First-principles data

- YLa$_{2}$As$_{3}$ [P$\bar{3}$m1]: r2SCAN+rVV10 lanthanum electric field gradient (V$_{zz}$) -0.10 ×10²¹ V/m², η$_{Q}$(La) 0.00, La quadrupolar coupling constant C$_{Q}$ (absolute value) 0.477 MHz, highest-frequency La NQR line 0.102 MHz, yttrium electric field gradient (V$_{zz}$) 0.06 ×10²¹ V/m², η$_{Q}$(Y) 0.00
- Nb$_{2}$ZrB$_{6}$ [P6/mmm]: r2SCAN Fermi-level DOS projected onto Zr 4d orbitals (per eV per Zr atom) 0.32, Fermi-level DOS projected onto Nb 4d orbitals (per eV per Nb atom) 0.69, Fermi-level DOS projected onto B 2p orbitals (per eV per B atom) 0.086
- Rh$_{5}$ZrY$_{4}$ [P4/mmm]: r2SCAN unscreened free-carrier plasma energy ħω_p 4.10 eV, minimum unscreened plasma energy over polarizations 3.72 eV, lowest plasmon energy ħω_pl 11.26 eV, plasmonic figure of merit −ε′/ε″ at 633 nm 0.37, fraction of incident sunlight absorbed by an opaque specimen 42 %, luminous transmittance T$_{lum}$ for a 10 nm thin film 43 %
- CsMgCo$_{2}$Br$_{8}$ [#2]: r2SCAN+U+rVV10 Fermi-level DOS projected onto Co 3d orbitals (per eV per Co atom) 0.68, Fermi-level DOS projected onto Br 4p orbitals (per eV per Br atom) 0.91
- CrIrPt2 [P4/mmm]: r2SCAN position of the reflectivity dip 560 nm, reflectance at the dip 58 %
- Ta$_{6}$AlC$_{3}$S$_{6}$ [C2/m]: r2SCAN 400–700 nm absorption cross section per volume of a sphere in water in the small-particle limit 15 μm²/μm³, 700–1350 nm absorption cross section per volume of a sphere in water in the small-particle limit 9.1 μm²/μm³
- NpAuLiTe$_{3}$ [Cmcm]: r2SCAN+rVV10 DOS at E$_{F}$ with SOC 0.41 per eV per atom
- Ru$_{4}$Mn$_{3}$V [Pmmm]: r2SCAN average Bader volume of V 9.0 Å^3, average Bader volume of Mn 10.2 Å^3, average Bader volume of Ru 17.0 Å^3
- GdNaTe$_{4}$ [P4/nbm]: r2SCAN+rVV10 V/N 30.7 Å³ per atom
- AuAgPd [I4mm]: r2SCAN CIELAB lightness L* 81, colour parameter a* 0.00, CIELAB b* (+ yellow, − blue) 6, colour coordinate C* (CIELAB) 6
- GaZn$_{4}$Ag$_{3}$La$_{2}$ [P$\bar{4}$m2]: r2SCAN Ga quadrupolar coupling constant C$_{Q}$ (absolute value) 23.3 MHz, highest-frequency Ga NQR line 11.7 MHz
- K3Y3MnS8 [R-3m]: r2SCAN+rVV10 spacing between the uppermost valence band and the next one of like spin 0.00 eV
- IrNi$_{4}$Y$_{2}$Ge$_{3}$ [P$\bar{4}$m2]: r2SCAN G-modulus 42.6 GPa, E 117 GPa, Poisson's ratio 0.37, ρ$_{calc}$ 8.67 g/cm^3, bulk modulus 146 GPa, universal anisotropy factor A$_{U}$ 0.45
- PuSrCl$_{6}$ [R$\bar{3}$]: r2SCAN+rVV10 N$_{v}$ at 300 K 1.7e+20 per cm³, spacing between the uppermost valence band and the next one of like spin 0.15 eV, absolute energy difference between the majority- and minority-spin VBMs 0.69 eV
- EuSnTeO6 [P312]: HSE06 calculated E$_{gap}$ 0.20 eV
- AgRbC$_{2}$ [P4/mmm]: r2SCAN m*$_{DOS}$ (electrons) 3.6 m0, electron effective density of states (Nc) at 300 K 1.7e+20 per cm³, gap to the next-higher conduction band 0.00 eV, effective hole mass 1.2 m0, hole density-of-states effective mass 2.8 m0, N$_{v}$ at 300 K 1.2e+20 per cm³
- MoKCsF$_{6}$ [P$\bar{3}$1c]: r2SCAN+U opposite-spin valence band edge below the VBM 2.98 eV, energy separation between the spin-up and spin-down conduction band minima 1.08 eV
- Na2PdTe2 [Cmc21]: r2SCAN+rVV10 electron effective mass along a 0.21 m0, electron effective mass along [001] 1.1 m0, electron effective mass along b 3.5 m0
- PuCsCl$_{5}$ [Immm]: r2SCAN+U convex hull distance ΔE$_{hull}$ 41 meV/atom, ρ$_{calc}$ 3.80 g/cm^3
- C$_{14}$H$_{15}$N$_{3}$OS$_{2}$ [P$\bar{1}$]: r2SCAN+rVV10 shifted to the HSE06 gap long-wavelength limit of the optical refractive index n$_{∞}$ 1.85, high-frequency dielectric constant 3.41, RI at 589 nm 1.90, Δn (long-wavelength limit) 0.261, Δn(589 nm) 0.298, Abbe value 19
- TaCaSr$_{2}$O$_{6}$ [C2/m]: r2SCAN Ca quadrupolar coupling constant C$_{Q}$ (absolute value) 1.35 MHz, highest-frequency Ca NQR line 0.282 MHz, tantalum electric field gradient (V$_{zz}$) -4.99 ×10²¹ V/m², η$_{Q}$(Ta) 0.02, Ta quadrupolar coupling constant C$_{Q}$ (absolute value) 382 MHz, highest-frequency Ta NQR line 81.9 MHz
- RhNa$_{5}$O$_{4}$ [C2/m]: r2SCAN shifted to the HSE06 gap calculated onset–gap separation (E$_{onset}$ − E$_{gap}$) 0.15 eV, photon energy hν at the 10 per micron onset of direct absorption 3.01 eV, linear absorption coefficient (direct transitions, 589 nm) 1.7 per μm, maximum theoretical PV efficiency for a 0.5-micrometer-thick absorber (direct absorption only) 14.1 %
- SD-Li$_{2}$PO$_{2}$N: r2SCAN average electron effective mass 0.60 m0
- In$_{2}$CeCsBr$_{6}$ [R3]: r2SCAN+U 5p orbital population per Cs atom (occupied states) 6.0, band center ε_5p − E$_{VBM}$ of occupied Cs states -7.89 eV, 5d orbital population per Ce atom (occupied states) 1.6, 4f orbital population per Ce atom (occupied states) 1.2, band center ε_4f − E$_{VBM}$ of occupied Ce states -0.17 eV, 5s orbital population per In atom (occupied states) 1.9
- Mg2HfRh4Ga [P4/mmm]: r2SCAN gallium electric field gradient (V$_{zz}$) 0.52 ×10²¹ V/m², η$_{Q}$(Ga) 0.00, Ga quadrupolar coupling constant C$_{Q}$ (absolute value) 2.16 MHz, highest-frequency Ga NQR line 1.08 MHz
- Zn$_{23}$Zr$_{6}$As [Fm$\bar{3}$m]: r2SCAN 4p orbital population per As atom (occupied states) 3.7, occupied As 4p band centre relative to E$_{F}$ -4.22 eV
- La3Cu2CoO9 [P-3m1]: HSE06 calculated E$_{gap}$ 0.00 eV
- KCoRhF6 [P312]: r2SCAN+U shifted to the HSE06 gap long-wavelength limit of the optical refractive index n$_{∞}$ 1.52, high-frequency dielectric constant 2.31, RI at 589 nm 1.54, Δn (long-wavelength limit) 0.047, Δn(589 nm) 0.052, Abbe value 48
- SnEu$_{2}$PbTe$_{4}$ [P4/mmm], Eu-151 Mossbauer data: r2SCAN+rVV10 chemical isomer shift of europium with respect to EuF$_{3}$ -11.6 mm/s, europium nuclear quadrupole coupling e²Qq 1.39 mm/s, europium electric field gradient (V$_{zz}$) 1.11 ×10²¹ V/m², η$_{Q}$(Eu) 0.03
- Np$_{2}$KSe$_{6}$ [Immm]: r2SCAN+rVV10 spin polarization of the current 100 %
- W$_{2}$AlCoO$_{8}$ [P$\bar{1}$]: r2SCAN+U bulk modulus B$_{0}$ 192 GPa
- ZrAg$_{2}$F$_{8}$ [P$\bar{3}$m1]: r2SCAN calculated E$_{g}$ (direct) 0.88 eV